{"compound": "4H-SiC", "space_group": "P63mc, hexagonal", "system": "O-vacancy pair (OC–VSi), 4H polytype, charge 0, spin 1, on the hexagonal site of C and the quasi-cubic site of Si, about Cs symmetry, nucleus: Si with 4 C at 1.82 to 1.92 Å, 3.67 Å from the atom with the most spin", "method": "hybrid DFT (HSE06)", "remark": "the isotropic part lacks core polarization", "²⁹Si A-tensor principal component of least magnitude [MHz]": 10.5, "median-magnitude eigenvalue of A(²⁹Si) [MHz]": 10.6, "silicon-29 hyperfine interaction along the principal axis of strongest coupling [MHz]": 10.7}
{"compound": "isolated neutral Sb–Ir diatomic system", "system": "lowest electronic state found, classical scattering by the repulsive part of the potential, by centre-of-mass energy", "method": "scalar-relativistic LDA", "remark": "not checked against measurements", "cross section for momentum transfer at an energy of 100 eV [Å²]": 5.57, "cross section for momentum transfer at an energy of 300 eV [Å²]": 3.72, "cross section for momentum transfer at an energy of 1000 eV [Å²]": 2.15, "cross section for momentum transfer at an energy of 3000 eV [Å²]": 1.22}
{"compound": "organosilicate glass (SiCOH) with two methyl groups to three Si (modelled as Si27C18O45H54)", "system": "reaction Si-O + HF → Si-F + H-O of one molecule with one Si-O bond, mean over 3 typical bonds", "method": "r²SCAN on r²SCAN+rVV10 geometries", "remark": "the same calculation in r2SCAN+rVV10 missed its lab check on reaction energies; the glass is a bond-switching model", "ΔrE relative to the infinitely separated molecule and glass, negative if exoergic [eV]": -0.25}
{"compound": "the reaction Ti(cyclo[CCHCHCHCH])* → Ti* + cyclo[CCHCHCHCH]* on Al-terminated γ-TiAl(110)", "method": "optB88-vdW//rev-vdW-DF2", "remark": "this method puts whole depositions too far uphill", "energy of reaction with all species adsorbed separately [eV]": 1.80}
{"compound": "Si-terminated bare CoSi2(111) surface (outermost trilayer Si-Co-Si)", "system": "N atom (bonded to H and 2 C, and to Si of the surface) of intact adsorbed HNMe2, coverage 0.91 per nm²", "method": "PBEsol ΔSCF on r²SCAN+rVV10 geometries", "remark": "not checked against measurements", "core-level N 1s binding-energy shift (relative to N bonded to H and 2 C in gaseous HNMe2, after adding the adsorbate-free surface's work function) [eV]": 1.05}
{"compound": "La,Ga-codoped m-ZrO2 (P21/c), 6.25% La and 6.25% Ga per cation site, compensating V_O on 3.12% of O sites", "system": "stress-free, one quasi-random Zr28La2Ga2O62 cell", "method": "r²SCAN+rVV10", "mean Bader net atomic charge on lanthanum [e]": 2.15, "mean Bader net atomic charge on zirconium [e]": 2.68, "mean Bader net atomic charge on gallium [e]": 1.99, "mean Bader net atomic charge on oxygen [e]": -1.34}
{"compound": "a parallel bilayer of WS2 on MoS2 in AbA CaC stacking", "system": "sites lettered from the bottom, anions in capitals, strained to a common lattice, in an applied vertical field D/ε0, positive upward, atoms held fixed", "method": "r²SCAN+rVV10", "remark": "not checked against measurements", "out-of-plane electronic polarizability per unit area divided by ε_0 (slope of potential step vs. field) [angstrom]": 10.20}
{"compound": "clean monoclinic HfO2(-111) surface", "system": "etch step CH2F2(g) → CH2F (on 1 Hf and 1 O) + F (on 1 Hf) (CH2F2 breaking its C-F bond), 1.31 nm² cell", "method": "transition-state theory on HSE06-D3(BJ)//r²SCAN+rVV10", "remark": "not checked against measurements", "log10(rate/s⁻¹) per free site, from the gas at 1 Torr and 25 °C": -11.2, "log10(rate/s⁻¹) per free site, from the gas at 1 Torr and 250 °C": -5.9, "log10(rate/s⁻¹) per free site, from the gas at 1 Torr and 600 °C": -2.8, "base-10 logarithm of the forward rate constant in s⁻¹ at 25 °C, with the adsorbed state as the initial state": -10.1, "base-10 logarithm of the forward rate constant in s⁻¹ at 250 °C, with the adsorbed state as the initial state": -0.2, "base-10 logarithm of the forward rate constant in s⁻¹ at 600 °C, with the adsorbed state as the initial state": 5.1}
{"compound": "Si–Ge bond-breaking step for Si(OSiH3)(GeH3)2-GeH3 + HF2⁻ in aqueous solution (cluster model of the SiGe underlying the native oxide)", "system": "3 further explicit waters, etchant at 1 mol/L, associative path", "method": "ωB97M-V/C-PCM//B3LYP-D4", "remark": "this method missed its lab check", "Gibbs energy ΔG of the 2-fold H-transfer transition state TS4 referenced to the separate reactants at 25 °C [kJ mol⁻¹]": 57.6, "Gibbs free energy change from the separated reactants to the product complex at 25 °C [kJ mol⁻¹]": -74.8}
{"compound": "tetragonal MoSi2(101) slab", "space_group": "I4/mmm, tetragonal", "system": "outer planes as cut: Mo/Si/Si/Mo at depths of 0.0/1.0/2.0/3.0 Å, axes: 3.2 × 3.2 × 7.9 Å", "method": "r²SCAN+rVV10//rev-vdW-DF2", "remark": "not checked against measurements", "E_surf (at mid-range chemical potentials) [J m-2]": 4.13}
{"compound": "gas-phase dissociative ionization e⁻ + CH2C≡CH → CH2C + CH⁺ + 2 e⁻", "system": "parent molecule: propargyl radical", "method": "PBE0-D3(BJ)//ωB97X-D3(BJ)", "remark": "not checked against measurements", "thermochemical onset at 0 K [eV]": 18.12}
{"compound": "Lu-doped InGaZnO4 (R3m, 25% of Zn sites substituted, 3.1×10²¹ cm⁻³)", "system": "crystal with Ga and Zn in separate layers, periodic array of neutral dopants, at the undoped r2SCAN lattice, no spin-orbit coupling", "method": "HSE06 on r²SCAN geometries", "remark": "not checked against measurements", "electron Fermi energy (EF − Ec) from the unperturbed host band structure at the same carrier concentration [eV]": 2.006, "rigid-band density of states at the Fermi level of the undoped host at the same electron concentration [per eV per cm³]": 3.2e+21}